DFT results

Q: What does r2SCAN give for tetragonal MoB (at 600 K) (remark: metallic, and in good metals electrons carry most of the heat; by r2SCAN, their part is 55 W/(m K) at 300 K; the lattice part leaves out scattering by electrons, so may be too high)?
A: The phononic part of the thermal conductivity for heat flow along the crystallographic a axis is 23 W/mK, the lattice thermal conductivity along the b axis is 23 W/mK and the lattice thermal conductivity along the c axis is 16 W/mK.

Task: estimate the r2SCAN+rVV10 result for MnPS3 [C2/m] (at 600 K).
Answer: phonon thermal conductivity (κph) 2.4 W/mK, lattice thermal conductivity κl in the absence of isotopic disorder 2.4 W/mK, lattice thermal conductivity at a grain size of 100 nm 1.8 W/mK, lattice component of thermal diffusivity 1.2 mm²/s, CV 1.94 MJ/(m³ K) and specific-heat-weighted anharmonic phonon linewidth in percent of frequency 4.4

Q: What does r2SCAN give for Sr₃AlHO₄ [I4/mcm, no. 140] (at 300 K)?
A: The phononic part of the thermal conductivity for heat flow along the crystallographic a axis is 2.0 W/mK, the lattice thermal conductivity along the b axis is 2.0 W/mK and the lattice thermal conductivity along the c axis is 2.2 W/mK.

Task: estimate the r2SCAN+U result for Co4Nb2O9 [P-3c1] (at 300 K).
Answer: phonon thermal conductivity (κph) 4.5 W/mK, lattice thermal conductivity κl in the absence of isotopic disorder 4.5 W/mK, lattice thermal conductivity at a grain size of 100 nm 3.3 W/mK, lattice component of thermal diffusivity 1.5 mm²/s, CV 2.98 MJ/(m³ K) and specific-heat-weighted anharmonic phonon linewidth in percent of frequency 3.3

Task: estimate the r2SCAN result for Tm₂ZnS₄ [Pnma, no. 62] (at 600 K).
Answer: phonon thermal conductivity (κph) 2.1 W/mK, lattice thermal conductivity κl in the absence of isotopic disorder 2.2 W/mK, lattice thermal conductivity at a grain size of 100 nm 1.4 W/mK, lattice component of thermal diffusivity 1.2 mm²/s, CV 1.76 MJ/(m³ K) and specific-heat-weighted anharmonic phonon linewidth in percent of frequency 4.4

Task: estimate the r2SCAN result for spodumene (LiAlSi₂O₆) (at 300 K).
Answer: phononic part of the thermal conductivity for heat flow along the crystallographic a axis 3.8 W/mK, lattice thermal conductivity along the b axis 3.9 W/mK and lattice thermal conductivity along the c axis 6.4 W/mK
Measurements on it find a thermal conductivity of 5.65 W/(m K) (spodumene, 298 K, natural).

Task: estimate the r2SCAN result for SrCaZnAsP [Cmc2₁, no. 36] (at 300 K).
Answer: phonon thermal conductivity (κph) 2.7 W/mK, lattice thermal conductivity κl in the absence of isotopic disorder 2.7 W/mK, lattice thermal conductivity at a grain size of 100 nm 1.9 W/mK, lattice component of thermal diffusivity 1.7 mm²/s, CV 1.62 MJ/(m³ K) and specific-heat-weighted anharmonic phonon linewidth in percent of frequency 2.1

Task: estimate the r2SCAN result for Mg₂AlCr₃S₈ [R3̄m, no. 166] (at 300 K).
Answer: phonon thermal conductivity (κph) 18 W/mK, lattice thermal conductivity κl in the absence of isotopic disorder 18 W/mK, lattice thermal conductivity at a grain size of 100 nm 8.2 W/mK, lattice component of thermal diffusivity 9.5 mm²/s, CV 1.91 MJ/(m³ K) and specific-heat-weighted anharmonic phonon linewidth in percent of frequency 0.57

Q: What does r2SCAN+U give for BiNiSbO₆ [P4₂nm, no. 102] (at 300 K)?
A: The phonon thermal conductivity (κph) is 15 W/mK, the lattice thermal conductivity κl in the absence of isotopic disorder is 16 W/mK, the lattice thermal conductivity at a grain size of 100 nm is 8.4 W/mK, the lattice component of thermal diffusivity is 5.8 mm²/s, the CV is 2.65 MJ/(m³ K) and the specific-heat-weighted anharmonic phonon linewidth in percent of frequency is 1.0.

Task: estimate the r2SCAN result for C54 RuAl₂ (at 600 K).
Answer: phonon thermal conductivity (κph) 8.5 W/mK, lattice thermal conductivity κl in the absence of isotopic disorder 8.7 W/mK, lattice thermal conductivity at a grain size of 100 nm 6.7 W/mK, lattice component of thermal diffusivity 3.0 mm²/s, CV 2.89 MJ/(m³ K) and specific-heat-weighted anharmonic phonon linewidth in percent of frequency 1.6

Task: estimate the r2SCAN+U result for NiSnF₆ [R3̄, no. 148] (at 300 K).
Answer: phononic part of the thermal conductivity for heat flow along the crystallographic a axis 6.2 W/mK, lattice thermal conductivity along the b axis 6.2 W/mK and lattice thermal conductivity along the c axis 9.3 W/mK

Task: estimate the r2SCAN result for Ag₂O₃ [Fdd2, no. 43] (at 600 K).
Answer: phonon thermal conductivity (κph) 10 W/mK, lattice thermal conductivity κl in the absence of isotopic disorder 10 W/mK, lattice thermal conductivity at a grain size of 100 nm 6.8 W/mK, lattice component of thermal diffusivity 3.4 mm²/s, CV 3.09 MJ/(m³ K) and specific-heat-weighted anharmonic phonon linewidth in percent of frequency 1.3

Task: estimate the r2SCAN result for B₆P [R3̄m, no. 166] (at 300 K).
Answer: phonon thermal conductivity (κph) 200 W/mK, lattice thermal conductivity κl in the absence of isotopic disorder 230 W/mK, lattice thermal conductivity at a grain size of 100 nm 46 W/mK, lattice component of thermal diffusivity 93 mm²/s, CV 2.18 MJ/(m³ K) and specific-heat-weighted anharmonic phonon linewidth in percent of frequency 0.14
Experimentally, it has a thermal conductivity of 0.38 W/(cm K) (rhombohedral).

Q: What does r2SCAN give for Sr₆SnO₈ [Fm3̄m, no. 225] (at 600 K)?
A: The phonon thermal conductivity (κph) is 2.7 W/mK, the lattice thermal conductivity κl in the absence of isotopic disorder is 2.7 W/mK, the lattice thermal conductivity at a grain size of 100 nm is 2.0 W/mK, the lattice component of thermal diffusivity is 1.2 mm²/s, the CV is 2.30 MJ/(m³ K) and the specific-heat-weighted anharmonic phonon linewidth in percent of frequency is 5.9.

Task: estimate the r2SCAN+rVV10 result for Rb₂Te₅ [C2/m, no. 12] (at 300 K).
Answer: phononic part of the thermal conductivity for heat flow along the crystallographic a axis 0.83 W/mK, lattice thermal conductivity along the b axis 0.63 W/mK and lattice thermal conductivity along the c axis 0.87 W/mK

Task: estimate the r2SCAN result for NaAgO [I4/mmm] (at 300 K).
Answer: phonon thermal conductivity (κph) 5.0 W/mK, lattice thermal conductivity κl in the absence of isotopic disorder 5.1 W/mK, lattice thermal conductivity at a grain size of 100 nm 3.4 W/mK, lattice component of thermal diffusivity 2.4 mm²/s, CV 2.12 MJ/(m³ K) and specific-heat-weighted anharmonic phonon linewidth in percent of frequency 1.8